Simulation summary

Ta$_4$WRu, (110)-oriented slab, thickness ~9 Å, Os replacing the outermost Ru atoms | DFT-r2SCAN | work function φ 4.7 eV
Hf$_2$ZrN(110) in Pnna, no. 52, 9.4 Å thick film | DFT-r2SCAN | work function φ 3.3 eV
VB3 in C2/m, (001) surface, 11.0 Å film | DFT (LDA) | work function φ 4.7 eV
WRu6Al5 in Cmmm, (010) surface, 12.7 Å film | DFT-PBEsol | work function φ 4.7 eV